Calculated properties

[DFT-LDA] ordered Ga0.25In0.75As [R3m, No. 160]: ΔHf = -0.21 eV/atom
[DFT-LDA] ordered CsHgSbSe0.5S2.5 [Cm, No. 8]: ΔHf = -0.60 eV/atom
[DFT (r2SCAN)] ordered Hf0.5Zr0.25Ti0.25O2 [P1, No. 1] (remark: doubtful: it includes the strain energy of another functional's geometry): ΔHf = -3.73 eV/atom
[TPSS] ordered In0.4Ga0.4Al0.2Sb [R3m, No. 160] (remark: doubtful: it includes the strain energy of another functional's geometry): ΔHf = -0.08 eV/atom
[optB88-vdW] CdHgTe2 [P3m1] (remark: doubtful: it includes the strain energy of another functional's geometry): ΔHf = -0.33 eV/atom
[DFT (r2SCAN)] A15 Ta3Si [Pm-3n]: ΔHf = -0.29 eV/atom; vs measured: Ta3Si (P42/n): formation enthalpy -36.9 kcal/mol (298 K)
[vdW-DF-C09] VMn7C2 [P4/mmm, No. 123] (remark: doubtful: it includes the strain energy of another functional's geometry): ΔHf = -0.02 eV/atom
[DFT (PBE)] BAlPSb [Pmm2]: ΔHf = 0.10 eV/atom